Calculated properties

At the r²SCAN level, SrNiGe2 (Cmcm) shows a shear modulus of elasticity of 44 GPa and an elastic modulus of 110 GPa.

According to r²SCAN, Y<sub>4</sub>NiGe<sub>8</sub> (Pmm2, orthorhombic) has a shear modulus of elasticity of 53 GPa and an elastic modulus of 131 GPa.

According to r²SCAN, Mn<sub>2</sub>Pd<sub>3</sub> (Cmmm, orthorhombic) has a shear modulus of elasticity of 65 GPa and an elastic modulus of 171 GPa.

According to r²SCAN, Ba<sub>3</sub>Al<sub>2</sub>O<sub>5</sub>F<sub>2</sub> (I4/mmm, tetragonal) has a shear modulus of elasticity of 54 GPa and an elastic modulus of 138 GPa.